Computed values

r2SCAN gives a Zn atom (bonded to 4 O; 2.54 Å from the defect) at interstitial H (charge -1; as a hydroxyl; nearest metals Zn at 2.2 Å, Zn at 2.4 Å, Zn at 2.5 Å, In at 2.7 Å and In at 2.7 Å) in amorphous In-Zn-O with In:Zn = 1:2 (remark: not checked against measurements; a learned potential made the glass; metals trap two of the electrons, and in HSE06 such forms are almost never as stable as charge +1; includes a lasting rearrangement of the glass; without the cell's charged background, about 0.2 eV higher per unit of positive charge; with the core hole its sign may differ) a Zn 1s binding energy shift in the initial-state approximation, relative to the Zn mean in the pristine film of -0.08 eV and a Zn 1s binding energy shift in the initial-state approximation, relative to the same atom without the defect of 0.10 eV.
LAK on r²SCAN geometries predicts that an In atom (neighbours O at 2.07, 2.15, 2.18, 2.22, 2.23 and 2.33 Å; nearest metal Zn at 2.99 Å; 4.77 Å from the defect) at an O vacancy holding one H (charge 0; as H on metal; the missing O was bonded to 2 In and 2 Zn; nearest metals In at 2.0 Å, Zn at 2.1 Å, In at 2.2 Å, Zn at 2.2 Å and Zn at 3.5 Å) in amorphous indium gallium zinc oxide with an atomic ratio of In:Ga:Zn = 1:1:2 (remark: not checked against measurements; a learned potential made the glass; the isotropic part lacks core polarization; this form is never the stable one in HSE06) has an isotropic hyperfine parameter a for In-115 of 54.1 MHz, a principal hyperfine parameter Aii of ¹¹⁵In (smallest in magnitude) of 53.4 MHz, a principal ¹¹⁵In hyperfine coupling constant of intermediate magnitude of 53.9 MHz and a largest-magnitude principal value of the ¹¹⁵In hyperfine tensor of 55.0 MHz.
ωB97M-V//r²SCAN+rVV10 predicts that CO adsorbed on GaN(0001), with three F for every four top Ga atoms (coverage 0.95 per nm², intact) (remark: not checked against measurements; the slab has an unscreened polarization field) has an adsorption energy (negative if bound) of -0.87 eV.
HSE06 on r²SCAN geometries predicts that an H atom (neighbours Ga at 1.59 Å (which has 3 O), In at 2.26 Å (6 O); nearest O at 2.35 and 2.47 Å) at interstitial H (charge -1; as H on metal; nearest metals Ga at 1.6 Å, In at 2.3 Å, Zn at 2.7 Å, In at 2.8 Å and In at 3.3 Å) in amorphous indium gallium zinc oxide with an atomic ratio of In:Ga:Zn = 3:2:1 (remark: such values missed their lab check, which had only other elements; a learned potential made the glass; usually not the lowest form at this charge) has an electric quadrupole coupling constant C_Q of the ²H nucleus of 0.064 MHz and a quadrupolar asymmetry of 0.24.
r2SCAN gives a free-standing 0.87 nm thick (111) film of TiSi2 (Fddd) (with a the shortest axis and c the longest, 14 atomic layers, both faces Si-terminated and cut 0.28 Å above the next Si layer, with 4.4 Cl atoms/nm² adsorbed in an ordered layer on the top face, 300 K, current along [1-10]) (remark: not checked against measurements; for the clean film: partly reconstructed from the ideal cut) a ballistic conductance ratio G/G_clean (same crystallographic direction) of 0.850.
PBEsol gives the band of the symmetric C-H stretch of CH3 bonded to Si (one mode per cell) at the reacting site after the step SiH3CH3(g) → SiH2CH3* + H* (at the two atoms of one dimer (bare Ge and bare Ge)) on otherwise H-covered Si(001)-2×1 (2.4 nm² cell) (remark: not checked against measurements; the product may have lower forms) an out-of-plane IR intensity per cell of 0.2 km/mol.
scalar-relativistic r²SCAN gives the isolated neutral Os–Hg diatomic system (spin treatment: unrestricted, state: lowest found) a number of excess majority-spin electrons at a distance of 2 Å of 4, a number of excess majority-spin electrons at a distance of 2.2 Å of 4, a number of excess majority-spin electrons at a distance of 2.4 Å of 4 and a number of excess majority-spin electrons at a distance of 2.6 Å of 4.
PBEsol predicts that Ir randomly substituted for Cu in Cu (Fm-3m) (N_defects/N_sites = 2.9/100) has a typical Ir–Ir nearest-neighbor distance of 3.97 Å, a typical shortest Ir–Cu distance for each Ir atom of 2.54 Å and a typical Cu–Cu nearest-neighbor distance of 2.50 Å.
HSE06 predicts that a B-site vacancy complexed with a Si atom occupying an As lattice site in c-BAs (ground-state configuration in each charge state) (remark: not checked against measurements) has a hydrostatic strain-induced shift in formation energy for charge state q = -2 at ΔV/V = -1.5%, with EF at the valence band maximum of -70 meV, a hydrostatic strain-induced shift in formation energy for charge state q = -2 at ΔV/V = +1.5%, with EF at the valence band maximum of 54 meV, a formation energy shift for q = -2 at EF = EV under -2% in-plane biaxial strain on (001), energetically preferred orientation of -484 meV, a formation energy shift for q = -2 at EF = EV under +2% in-plane biaxial strain on (001), energetically preferred orientation of -366 meV, a formation enthalpy change of the defect in charge state -2 with uniaxial loading along [110] to -1% strain, preferred orientation, Fermi energy at the valence-band edge of -268 meV and a formation enthalpy change of the defect in charge state -2 with uniaxial loading along [110] to +1% strain, preferred orientation, Fermi energy at the valence-band edge of -134 meV.
DD-RSH-CAM predicts that Ta in an interstitial position in Ge4SeS3 (P-1) (alloy with an ordered atomic arrangement) (remark: a lower state may be missing; spin-orbit coupling matters here, and is left out; less sure for a partly filled d or f shell; this method missed its lab check) has a (+3/+2) charge transition level above the VBM of 0.86 eV, a (+3/+2) charge transition level below the CBM of 0.71 eV, a (+2/0) charge transition level above the VBM of 0.91 eV, a (+2/0) charge transition level below the CBM of 0.66 eV, a (0/-1) charge transition level above the VBM of 0.94 eV and a (0/-1) charge transition level below the CBM of 0.63 eV.
rev-vdW-DF2 predicts that the band of the antisymmetric N-C stretch of CH3 bonded to N (the higher in wavenumber of 2 such; 2 modes per cell) at the reacting site after the step N-H* + Hf(NMe2)4 → N-Hf(NMe2)3* + HNMe2 on AlN(10-10) with 1 ML NH2 atop surface Al and 1 ML H atop surface N (one per site) (lateral cell size 0.9 nm²) (remark: not checked against measurements; the product may have lower forms) has an out-of-plane IR intensity per cell of 17 km/mol.
one-shot HSE06 on r²SCAN+rVV10 orbitals and geometries gives a freestanding (-111)-oriented monoclinic Hf0.5Zr0.5O2 (P21/c) thin film with a thickness of 6 cation layers (Hf and Zr alternating plane by plane, bare surfaces, 2 Ga on Hf sites and 1 O vacancy per 44 Å² lateral cell, dopants in the middle layers) (remark: not checked against measurements) a solution energy per Ga, taking up β-Ga2O3 and giving off monoclinic HfO2 of 1.251 eV per Ga.
LAK on r²SCAN geometries gives heavily N-doped diamond (Fd-3m, doping concentration 5.5 × 10²¹ cm⁻³, 3.12% of C lattice sites) (ordered neutral dopants, r2SCAN lattice parameters of the pristine host, site symmetry 3m, spin-orbit coupling neglected) (remark: not checked against measurements) a magnetic moment per dopant atom of 1 μ_B, a magnetisation projected onto the N atom of 0.18 μ_B and a magnetic moment on the atoms neighboring N of 0.42 μ_B.
PBE0-D3(BJ)//ωB97X-D3(BJ) predicts that the product complex of the gas-phase ligand exchange Cu(iPr-amd) + SiH2I2 → CuI + SiH2IN(C(CH3)(NCH(CH3)2))(CH(CH3)2) (singlet; iPr-amd: N,N'-diisopropylacetamidinate) (remark: not checked against measurements) has an enthalpy at 298 K with respect to the infinitely separated reactants of -276.9 kJ mol⁻¹.
r2SCAN gives polar orthorhombic (Pca2_1) HfO2, La on 6.25% of cation sites, compensating O vacancies on 1.56% of O sites, uncompensated O vacancies on 1.56% of O sites (fully relaxed, one Hf30La2O62 SQS, uniform shift-across (SA) switching path through Pbcm, O passing through the cation planes) (remark: not checked against measurements; an electronic state is unsure) a spontaneous polarisation along c, taken as half the switched charge of 71.7 μC/cm².
r²SCAN+rVV10 gives an isolated slab with 6 metal-atom layers built from bulk ferroelectric Pca21 Hf0.5Zr0.5O2 in the (010) orientation (polar axis c, Hf and Zr in alternate planes, 2×1 cell, bare, doped with 2 Y for Hf and 1 O vacancy per 53 Å² cell, dopants in the outermost cation layer) (remark: not checked against measurements) an energy to dissolve bixbyite Y2O3 in the host and precipitate monoclinic HfO2 of -0.157 eV per Y and a change in E_vac(dopant side) − E_vac(far side) due to doping of -1.66 eV.
r2SCAN gives Cd on Hf's site in HfZrO4 (P-1) (an ordered alloy) a Bader charge on Cd for defect charge state q = 0 of 1.36 e and a Bader charge on Cd for defect charge state q = -2 of 1.37 e.
r2SCAN gives an In-site vacancy complexed with a N atom occupying an O lattice site in InGaZnO4 (P2/m) (Ga and Zn ordered in rows, charge +1, C1 symmetry, local vibrational mode: the 2nd highest of 3 found about its light atoms, an asymmetric O-N-O stretch) (remark: the defect has a further local mode, which wasn't calculated) a KE(defect N)/KE(mode) of 0.56, a fraction of the mode's kinetic energy on one O atom 1.39 Å from the defect N atom of 0.19 and a fraction of the mode's kinetic energy on one O atom 1.38 Å from the defect N atom of 0.14.
DD-r²SCAN gives Nb on Hf's site next to Sr on Hf's site in monoclinic HfO2 (P21/c) (in its lowest form at each charge) (remark: not checked against measurements) a ΔV_rel (q = -1, EF = EV) of 9.9 Å^3, an Ω_rel for q = -1 with EF at the conduction-band minimum of 8.7 Å^3, a change in formation energy per unit tensile biaxial strain in the (001) plane for charge state -1 with the Fermi level at the valence band maximum of -235 meV/% and a slope of defect formation energy vs. tensile strain, uniaxial stress along [100], charge -1, Fermi level at the valence band edge of -110 meV/%.
r2SCAN gives a Se-site vacancy complexed with a N atom occupying a Se lattice site in cubic ZnSe (charge -1, Cs symmetry, atom: the defect's N, with 4 Zn as neighbours) (remark: the structure may be metastable in r2SCAN) an Einstein frequency along the stiffest axis (all other atoms fixed) of 568 cm⁻¹, a single-atom vibrational frequency along the axis of intermediate stiffness with all other atoms frozen of 512 cm⁻¹ and a lowest principal Einstein frequency of the atom with the rest of the lattice held fixed of 489 cm⁻¹.
rev-vdW-DF2 predicts that an ordered monolayer of the carboxylic acid C12H22O2 (R-COOH → RCOO* + ½ H2, R = undec-10-enyl) on bare Al(111) substrate (3.63 molecules per square nanometre, with 1 in the computational cell) (remark: not checked against measurements) has a work function of the bare surface of 4.30 eV.
LAK ΔSCF on r²SCAN geometries predicts that the metal atom (of those within 4 Å) whose 1s level changes most at interstitial H (charge +1) in amorphous indium gallium zinc oxide with an atomic ratio of In:Ga:Zn = 3:1:1 (remark: not checked against measurements; a learned potential made the glass; some sites aren't minima in HSE06; some sites include a lasting rearrangement of the glass) has an intersite spread in the chemical shift of the In 3d photoelectron binding energy (1σ, restricted to the 22 sites where that atom is In) of 0.26 eV.
r2SCAN predicts that N on Ge's site next to Sn on Ge's site in diamond-cubic Ge (Fd-3m) (in its lowest form at each charge) has a (+1/0) charge transition level above the VBM of 0.03 eV, a dε(+1/0)/dP, referenced to the VBM of 12 meV/GPa and a d[EC − ε(+1/0)]/dP of 34 meV/GPa.
rev-vdW-DF2 predicts that the reaction Rh(CH2CHCH2)(CO)2* → Rh(CO)2* + CH2CHCH2* on Rh(111) precovered with 2.0 CH2CHCH2 per nm² (1.01 nm² cell) (remark: this method missed its lab check on clean surfaces' barriers; the layer rearranges into a higher form than its reference, and a lower one may exist; DFT didn't follow the whole path) has an activation energy from the adsorbed reactant of 1.01 eV, a transition-state energy relative to the gas-phase reactant of -2.19 eV and a transition-state destabilization relative to the clean surface, both energies referenced to the gas (positive = less stable) of 0.54 eV.
ωB97M-V/SMD//B3LYP-D4 with no outer waters predicts that aqueous [Fe(C4H5NO4)(H2O)3]⁺ (distorted octahedral, sextet, ligand bound by 1 amine N and 2 carboxyl O; ligand, in any protonation state: iminodiacetate) has a HOMO level of -10.082 eV, a lowest unoccupied molecular orbital (LUMO) energy (state may be diffuse) of -1.511 eV, a solvation free energy (continuum model) of -450.2 kJ mol⁻¹ and a dipole moment relative to the centre of mass of 10.63 D.
PBEsol gives the band of the rock of CH3 bonded to N (the higher in wavenumber of 2 such; one mode per cell) at the reacting site after the step SiMe3(NMe2) → SiMe3* + NMe2* on clean InP(110) (lateral cell size 1.5 nm²) (remark: the product may have lower forms) a harmonic frequency of 1203 cm⁻¹.
LAK ΔSCF on r²SCAN geometries predicts that a Ga atom (neighbours O at 1.85, 1.85 and 1.89 Å; H at 1.57 Å; nearest metal Ga at 2.97 Å; 1.57 Å from the defect) at interstitial H (charge -1; as H on metal; nearest metals Ga at 1.6 Å, Ga at 1.8 Å, Ga at 2.8 Å, Ga at 2.8 Å and Ga at 3.0 Å) in Ga2O3 in the amorphous phase (remark: not checked against measurements; a learned potential made the glass; usually not the lowest form at this charge; includes a lasting rearrangement of the glass; without the cell's charged background, about 0.2 eV higher per unit of positive charge) has a Ga 2p XPS binding energy shift vs. the mean over Ga atoms in the defect-free film of -0.13 eV.
DD-r²SCAN gives Cu on Ti's site in rutile TiO2 (P42/mnm) (net spin 4 μB at charge +1 and 3 μB at charge 0) (remark: the same atoms are lower as another defect; depends on the cell's size) a mass-weighted displacement ΔQ between charge states +1 and 0 of 3.23 amu^½ Å and a peak atomic displacement for the +1/0 charge-state pair of 0.23 Å.
RPBE predicts that Cu diffusion along the Σ3 (111)[1-10] symmetric tilt grain boundary in fcc Ir (remark: the same calculation in r2SCAN missed its lab check) has a segregation energy referenced to the solute's lowest-energy site in bulk Ir (negative values favor segregation) of -0.20 eV.
HSE06 ΔSCF gives a Ga atom (bonded to 1 O at 2.26 Å and 2 As at 2.58 to 2.65 Å; 0.0 Å from the defect's centre; 0.2 Å into the GaAs from the interface) at a Ga dangling bond (backed by two As and one O) (charge -1; 0.2 Å into the GaAs from the interface) in a stack of Al2O3 on GaAs(001) with Ga termination (remark: atoms' shifts narrowly missed their lab check; one small model of the interface; includes a wider rearrangement of the stack) a Ga 2p binding energy minus its average over interior sites of the GaAs without the defect of -0.85 eV.
LAK on r²SCAN geometries gives an O atom (bonded to 1 In, 1 Ga and 1 Zn; 3.35 Å from the defect) at an O vacancy (charge +2; the missing O was bonded to 1 In, 1 Ga and 1 Zn; nearest metals Ga at 2.4 Å, Zn at 2.6 Å, In at 2.6 Å, Ga at 2.8 Å and Ga at 2.9 Å) in amorphous indium gallium zinc oxide with an atomic ratio of In:Ga:Zn = 1:4:1 (remark: such values missed their lab check; a learned potential made the glass) a ¹⁷O quadrupolar coupling constant C_Q of 5.18 MHz.
PW6B95-D3(BJ)//ωB97X-D3(BJ) predicts that an intermediate of the gas-phase ligand exchange GaF3 + SnCl4 → GaClF2 + SnCl3F (singlet, with both the old and the new bonds) (remark: not checked against measurements) has an enthalpy at 298 K with respect to the infinitely separated reactants of -72.6 kJ mol⁻¹.